First-principles data

With r2SCAN meta-GGA, we obtain for V_O–Se complex near the a-SiO2/a-InGaZnO4 interface, model 2 (0.5 Å from interface 1 on the amorphous InGaZnO4 side) (remark: one site in one model; a metastable level in HSE06; the glass itself may hold the carrier; includes a wider rearrangement of the stack; the same calculation in HSE06 missed its lab check) a (+2/+1) charge transition level above the VBM of amorphous InGaZnO4 of 1.10 eV and a (+1/0) charge transition level above the VBM of amorphous InGaZnO4 of 0.42 eV.